DFT results

We ran harmonic transition-state theory on RPBE//rev-vdW-DF2 on Al(CH₃)₃Cl(a) + RuCl₃(a) → Al(CH₃)₂Cl(a) + Ru(CH₃)Cl₃(a) on a Ru(0001) surface (remark: the barrier may be far too high, as the path may not begin at the reactant's lowest pose; the path may not begin at the reactant's pose; only an estimate, as no saddle converged) and found that its log10 of the reverse reaction rate per site in s⁻¹ at unit coverages and 300 °C is 4.1.